First-principles data

C8H28Cu2N12O6S6 [P-1] by HSE06 => calculated bandgap energy 3.29 eV
CuAu-ordered GaAlAs2 [P-4m2] by HSE06 => calculated bandgap energy 1.85 eV
BaGa2Sb2O7 [R32] by HSE06 => calculated bandgap energy 4.38 eV
SrPt3O6 (strontium platinum oxide) [Cmmm] by r2SCAN => calculated bandgap energy 0.12 eV
LiMo2O4 (lithium molybdenum oxide) [C2/c] by HSE06 => calculated bandgap energy 1.47 eV
CoTi(PO4)2 [P1] by HSE06 => calculated bandgap energy 2.44 eV
TlPaBr6 (thallium protactinium bromide) [C2/m] by HSE06 => calculated bandgap energy 3.33 eV
Y3AsSe6 [Cmc21] by HSE06 => calculated bandgap energy 1.63 eV